BaBeSn₃ (space group Pm3̄m, No. 221) by r²SCAN → ΔHf 0.0 eV/atom
LaTeI (space group Pmmn) by r²SCAN → ΔHf -1.8 eV/atom
AlSn₂TaO₆ (space group R3, No. 146) by HSE06 → ΔHf -2.3 eV/atom
Hf₂AsN (space group P6₃/mmc, No. 194) by r²SCAN → ΔHf -1.4 eV/atom
BaLaIn2 (space group Pmma) by r²SCAN → ΔHf -0.6 eV/atom
MgCrO4 (space group Cmcm) by r²SCAN → ΔHf -2.3 eV/atom; vs lab value: MgCrO4 (phase not stated): formation enthalpy -2.3 eV/atom
Ta2NiH2 (space group I4cm), no spin by r²SCAN → ΔHf -0.2 eV/atom
HgCdV₄O₁₂ (space group P1̄, No. 2) by r²SCAN → ΔHf -2.2 eV/atom
Ca₃SnGe₂Te₆ (space group Pm, No. 6) by r2SCAN+rVV10 → ΔHf -1.0 eV/atom
Na₃H(OH)₂ (space group Imm2, No. 44) by PBEsol → ΔHf -1.0 eV/atom
ThPd₂ (space group Cmcm, No. 63) by r²SCAN → ΔHf -0.9 eV/atom
Pd₂Cd₅Ga (space group I4/mcm, No. 140) by r²SCAN → ΔHf -0.2 eV/atom
PtInAl (space group P4/mmm, No. 123) by r²SCAN → ΔHf -0.8 eV/atom
InCr₃Se₆ (space group R3̄, No. 148) by r²SCAN → ΔHf -0.8 eV/atom
YAgPb₂ (space group P4/mmm, No. 123) by r²SCAN → ΔHf -0.4 eV/atom
Cu₂ZnSnSe₃S (space group P1, No. 1) by HSE06 → ΔHf -0.5 eV/atom
Mg₃Sn (space group I4/mmm, No. 139) by PBE → ΔHf -0.1 eV/atom
K₂AgSb (space group R3m, No. 160) by r2SCAN+rVV10 → ΔHf -0.4 eV/atom
LuYB₂O₆ (space group P1̄, No. 2) by r²SCAN → ΔHf -3.4 eV/atom
Li₂SnCl₆ (space group P3̄1m, No. 162) by r2SCANh → ΔHf -1.5 eV/atom
Sr₃TeO₆ (space group P2₁/c, No. 14) by r²SCAN → ΔHf -2.6 eV/atom
LiMg3Au4Ge4 (space group P-43m) by r²SCAN → ΔHf -0.3 eV/atom
Cu₂ZnZrTe₄ (space group P4̄2m, No. 111) by r²SCAN → ΔHf -0.6 eV/atom
Hg3ZrTe2Br6 (space group P21/c) by r2SCAN+rVV10 → ΔHf -0.9 eV/atom
LiBe₂O₂ (space group R3̄m, No. 166) by r2SCAN+rVV10 → ΔHf -2.1 eV/atom
Cs₂HfCl₄F₂ (space group C2/m, No. 12) by r2SCAN+rVV10 → ΔHf -2.8 eV/atom
Cs2AgInCl6 double perovskite (space group Fm-3m) by r2SCAN+rVV10 → ΔHf -1.8 eV/atom
Sc₃S₄ (space group Pm3̄m, No. 221) by r2SCAN+rVV10 → ΔHf -2.1 eV/atom
Sr₃Y₂Cu₄Si₃ (space group P3̄m1, No. 164) by r²SCAN → ΔHf -0.4 eV/atom
Na₂BeF₄ (space group P2₁/c, No. 14) by r²SCAN → ΔHf -3.2 eV/atom
Th₂AlH₄ (space group I4/mcm, No. 140) by r²SCAN → ΔHf -0.5 eV/atom
CsCd₂Sb₂ (space group I4/mmm, No. 139) by r2SCAN+rVV10 → ΔHf -0.3 eV/atom